DFT results

PtAu3 [R-3m] | r2SCAN meta-GGA | states at the Fermi level per eV per atom of its element (Pt 5d): 0.72 | states at the Fermi level per eV per atom of its element (Au 5d): 0.085
Rb2TiI4Br2 [C2/m] | r²SCAN+rVV10 | nearest neighbours (Ti–Br): 2.47 Å | nearest neighbours (Ti–I): 2.78 Å | nearest neighbours (Rb–Br): 3.55 Å